Simulation summary

We ran PBEsol on LiHfRh$_{4}$Zn$_{2}$ (No. 123) and found that its ΔH$_{f}$ is -0.52 eV per atom.
When LaAlS$_{3}$ (No. 167) is calculated with PBEsol+D3, the ΔH$_{f}$ is -1.79 eV per atom.
When Ag$_{2}$Cu$_{3}$ (No. 166) is calculated with AM05, the ΔH$_{f}$ is 0.10 eV per atom.
When Ca$_{2}$MgAg$_{4}$Ga$_{3}$ (No. 115) is calculated with PET-MAD-S 1.6 (machine-learned potential), the ΔH$_{f}$ is -0.31 eV per atom.
When C$_{10}$H$_{8}$ClNO$_{2}$S (No. 2) is calculated with SevenNet-0+D3(BJ) (machine-learned potential), the ΔH$_{f}$ is -0.15 eV per atom.
We ran PBEsol on Mg$_{2}$TaN$_{3}$ (No. 12) and found that its ΔH$_{f}$ is -1.21 eV per atom.
When Pb$_{5}$Si$_{4}$C$_{3}$ (No. 6) is calculated with PBEsol, the ΔH$_{f}$ is 0.71 eV per atom.
We ran WC on BaSr2Sc2O6 (I4/mmm) (remark: doubtful: it includes the strain energy of another functional's geometry) and found that its ΔH$_{f}$ is -3.29 eV per atom.
We ran r2SCAN on Cr$_{4}$GaTe$_{4}$Se$_{4}$ (No. 216) (remark: doubtful: it includes the strain energy of another functional's geometry) and found that its ΔH$_{f}$ is -0.29 eV per atom.
We ran MS2 on Cd$_{2}$Al$_{2}$S$_{4}$Se (No. 164) (remark: doubtful: it includes the strain energy of another functional's geometry) and found that its ΔH$_{f}$ is -0.88 eV per atom.
When Ca$_{2}$BiTaO$_{6}$ (No. 225) is calculated with MACE-MPA-0 (machine-learned potential), the ΔH$_{f}$ is -2.42 eV per atom.
When TaW3Se7Te (P3m1) is calculated with rev-vdW-DF2, the ΔH$_{f}$ is -0.50 eV per atom.
When In$_{4}$Al$_{2}$NAs$_{5}$ (No. 156) is calculated with N12, the ΔH$_{f}$ is -0.10 eV per atom.
We ran HSE06 on Sc$_{2}$CoIn$_{8}$ (No. 123) and found that its ΔH$_{f}$ is -0.24 eV per atom.
When BaPdPt$_{2}$O$_{6}$ (No. 65) is calculated with SCAN+rVV10, the ΔH$_{f}$ is -1.22 eV per atom.
When MgPt4PdSb (P4/mmm) is calculated with r2SCAN, the ΔH$_{f}$ is -0.54 eV per atom.
We ran r2SCAN on TiTa$_{2}$W$_{6}$ (No. 162) and found that its ΔH$_{f}$ is -0.07 eV per atom.
When Cd$_{5}$MgTe$_{5}$S (No. 8) is calculated with PET-OMat-S+D3(BJ) (machine-learned potential), the ΔH$_{f}$ is -0.42 eV per atom.
We ran PET-OMat-S (machine-learned potential) on BaPt$_{2}$B$_{2}$ (No. 139) and found that its ΔH$_{f}$ is -0.34 eV per atom.
We ran PET-OMat-S (machine-learned potential) on Zr$_{3}$Rh (No. 223) and found that its ΔH$_{f}$ is -0.32 eV per atom.
When Sr2InBi5 (I4/mmm) (started as I4/mmm) is calculated with BLYP, the ΔH$_{f}$ is -0.43 eV per atom.
When Hf3NiN (Cmcm) is calculated with WC (remark: doubtful: it includes the strain energy of another functional's geometry), the ΔH$_{f}$ is -1.17 eV per atom.
When RhAgPtAl$_{5}$ (No. 156) is calculated with MACE-MPA-0 (machine-learned potential), the ΔH$_{f}$ is -0.50 eV per atom.
When LaNi2Ga (P63/mmc) is calculated with r2SCAN, the ΔH$_{f}$ is -0.51 eV per atom.
We ran PBEsol on SrPdAl (P-62m) and found that its ΔH$_{f}$ is -0.56 eV per atom.
When MoWAl$_{10}$ (No. 149) is calculated with HSE06, the ΔH$_{f}$ is -0.23 eV per atom.
When AgBGeO4 (I-4) is calculated with HSE06, the ΔH$_{f}$ is -1.68 eV per atom.
When β-RbCuC$_{2}$ is calculated with PBEsol, the ΔH$_{f}$ is 0.38 eV per atom.
We ran PET-OMat-S (machine-learned potential) on In$_{2}$Ga$_{2}$Al$_{3}$As$_{7}$ (No. 160) and found that its ΔH$_{f}$ is -0.35 eV per atom.
When Pb$_{2}$Hg$_{2}$STe$_{3}$ (No. 156) is calculated with HSE06, the ΔH$_{f}$ is -0.23 eV per atom.
We ran SG4 on Ta$_{5}$Pb$_{2}$C$_{3}$ (No. 166) (remark: doubtful: it includes the strain energy of another functional's geometry) and found that its ΔH$_{f}$ is -0.32 eV per atom.
When CaLaMn4Ge4 (P4/mmm) is calculated with HSE06 (remark: doubtful), the ΔH$_{f}$ is -0.52 eV per atom.